(001) GaMoO₃ surface [C2/c, No. 15], 7.8 Å film by PBEsol+DMFT (remark: not the ground state) → largest paramagnetic-state d-shell local moment at long times 2.762 μ_B, maximum short-time (τ = 0) d-shell moment 2.932 μ_B
(100) Sc₄CNO₂ surface [I4/mmm, No. 139], 6.7 Å film by vdW-DF-C09 (remark: doubtful) → work function 2.31 eV
In₃AuCa₃Ge₂ [P31m, No. 157], neutral missing In atom, 27-atom cell, from the pure elements by SCAN+rVV10 (remark: doubtful: it includes the strain energy of another functional's geometry) → formation energy 1.39 eV
Co₂PtPdGe₂ [P4mm, No. 99], neutral Ge-on-Co antisite defect, 24-atom cell by r2SCAN → N(E) within ~0.4 eV of EF 0.466 states/eV per atom, spin polarization P close to the Fermi level -13.60 %, total magnetic moment per cell 1.67 μ_B, maximum atom-resolved spin moment 1.461 μ_B
keatite (silicon(IV) oxide) by revTPSS (remark: doubtful: it includes the strain energy of another functional's geometry) → ΔHf -2.82 eV/atom; vs experiment: SiO2 (phase not stated): formation enthalpy -911 kJ/mol
YLa₂Mg [I4̄m2, No. 119], neutral missing La atom (site 1 of 2), 36-atom cell, from the pure elements by r2SCAN → formation energy 1.44 eV
OsCs₂O₄ [I4̄2m, No. 121] by r2SCAN → ΔHf -1.47 eV/atom
spinel GeCu2O4 [I41/amd], Si substituting for Ge, 1 in 4 by SOGGA → calculated HOMO-LUMO energy gap ΔEHL 0.000 eV
(100) Al₃In₂P₂As₃ surface [C2, No. 5], 9.1 Å film by TM → calculated lowest direct bandgap 1.259 eV
Sc5CN4 [I4/m], (110) surface, 10.1 Å film by PBEsol → N(E) within ~0.2 eV of EF 0.304 states/eV per atom
HfTi4N4 [I4/m], Pb substituting for Ti, 1 in 16 by r2SCAN → substitution energy 7.80 eV
SnNbTiHf, thin film exposing the (110) face, about 12 Å thick, with Pb for the outermost Sn by HSE12+SOC → N(E) within ~0.2 eV of EF 0.555 states/eV per atom